orthorhombic Pbca (antipolar) HfO<sub>2</sub> doped with Sn at a 3.12% cation-site fraction and made O-deficient by uncompensated vacancies on 1.56% of O sites, zero stress, one Hf<sub>31</sub>SnO<sub>63</sub> special quasirandom structure (SQS) by r²SCAN+rVV10 (remark: not checked against measurements) -> calculated energy gap (counting any defect levels) 3.10 eV
bare cobalt(0001), reaction AcOH → OAc* + H* (by O-H scission; AcOH = acetic acid), supercell area of 0.84 nm² by rev-vdW-DF2//r²SCAN+rVV10 (remark: r2SCAN+rVV10 missed its lab check on barriers) -> activation energy E<sub>a</sub> referenced to the adsorbed state 0.47 eV, apparent activation energy relative to the separated reactants -0.25 eV
rhodium silicide (Rh<sub>2</sub>Si) (Pnma), (011) surface plane, outer planes as cut: Rh2/Si2/Si2/Rh2 at depths of 0.0/0.1/1.1/1.3 Å, axes: 5.5 × 3.9 × 7.4 Å by optB88-vdW//rev-vdW-DF2 (remark: not checked against measurements) -> E<sub>surf</sub> (at mid-range chemical potentials) 2.07 J/m2
gaseous P(OMe), name: methoxophosphorus by ωB97M-V//ωB97X-D3(BJ) (remark: the singlet is spin-contaminated, so the true gap is probably about twice this) -> singlet–triplet electronic energy gap (E<sub>S</sub> − E<sub>T</sub>) 0.28 eV
the gas-phase dissociation Sn(NMe2) → Sn + NMe2 by CCSD(T)//ωB97X-D3(BJ) (remark: not checked against measurements; an atom's spin-orbit lowering may be too small) -> ΔE<sub>diss</sub>(0 K) 2.58 eV
gas-phase reaction WMeCl5 → WCl5 + Me by ωB97M(2)//PBE0-D3(BJ) (remark: spin-orbit coupling is treated only roughly) -> bond dissociation enthalpy at 298 K 104.6 kJ/mol
amorphous Al2O3 with 7.2 OH per nm², reaction O-H* + MoO2Cl2 → O-MoO2Cl* + HCl at a full inhibitor layer of pivalic acid (bound by tBuCOOH + OH* → C5H9O2* + H2O; 3.6 per nm²), 1.11 nm² cell, gas at 10 Pa by transition-state theory on r²SCAN+rVV10 (remark: not checked against measurements; a higher saddle may lie on the way; from a constrained structure, not a true saddle; one patch of a glass that a learned potential made; other bonds change too; the slab has a lower form; the true top may be higher; with estimated vibrations) -> log10(r<sub>net</sub> / s⁻¹) per site at 250 °C, competing reactions neglected -23.1, log10(r<sub>net</sub> / s⁻¹) per site at 400 °C, competing reactions neglected -18.0, log10(r<sub>net</sub> / s⁻¹) per site at 550 °C, competing reactions neglected -14.7
ZrGeSb (P4/nmm), cell and coordinates from the r²SCAN meta-GGA by LAK + Boltzmann transport with a constant mean free path (remark: the same calculation in r2SCAN missed its lab check; so anisotropic that a polycrystal's value can lie far from the mean) -> apparent carrier concentration from the magnitude of the mean Hall coefficient at 295 K 1.74 ×10²² cm⁻³, Hall mobility at 295 K divided by the mean free path in nm 1.93 cm²/Vs
monoclinic ZrO<sub>2</sub> (P2<sub>1</sub>/c), substitutional Mg on the Zr site paired with the O vacancy, lowest-energy structure taken separately for each charge by r2SCAN (remark: the supercell may bias an open shell's anisotropy; not checked against measurements) -> lowest principal elastic dipole moment at charge -1 and E<sub>F</sub> = E<sub>v</sub> (positive sign: defect expands the lattice) -5.8 eV, intermediate principal value of the force dipole tensor (elastic dipole, positive for dilation of the crystal) in the -1 charge state, E<sub>F</sub> at the valence band top -3.0 eV, largest eigenvalue of the defect force-dipole tensor at charge -1, with the Fermi level at the valence band edge (positive when the defect expands the lattice) 3.3 eV
tantalum nitride (TaN) (P-6m2), randomly distributed H_N substitutional defects, 2.9 defects per 100 lattice sites, i.e. 6% of the N sublattice by PBEsol -> typical d<sub>NN</sub>(H–H) 4.64 Å, typical shortest H–N distance for each H atom 2.77 Å, typical shortest H–Ta distance for each H atom 2.11 Å, typical d<sub>NN</sub>(N–N) 2.87 Å, typical shortest N–Ta distance for each N atom 2.21 Å, typical d<sub>NN</sub>(Ta–Ta) 2.87 Å
Pbcn-HfO<sub>2</sub> containing 12.5 at.% Nb (cation basis) and 6.25 at.% N (anion basis), zero stress, one Hf<sub>28</sub>Nb<sub>4</sub>O<sub>60</sub>N<sub>4</sub> special quasirandom structure (SQS) by r²SCAN+rVV10 (remark: not checked against measurements) -> shortest pseudocubic lattice parameter 4.890 Å, middle pseudocubic lattice parameter 5.183 Å, longest edge of the pseudocubic cell 5.713 Å
amorphous GaZnO_x (Ga/Zn = 1/1), O atom (bonded to 4 Zn; 2.90 Å from the defect) at an O vacancy (charge 0; the missing O was bonded to 1 Ga and 3 Zn; nearest metals Ga at 1.6 Å, Zn at 1.8 Å, Zn at 2.5 Å, Zn at 2.7 Å and Ga at 3.6 Å) by HSE06 on r²SCAN geometries (remark: such values missed their lab check; a learned potential made the glass) -> C_Q (e²qQ/h) of ¹⁷O -3.13 MHz